DFT results

* FeSi-type RuGe (0 0 1) surface, slab thickness = 9.8 Å: DFT-LDA (remark: doubtful: it includes the strain energy of another functional's geometry) surface energy σ 2.06 J/m²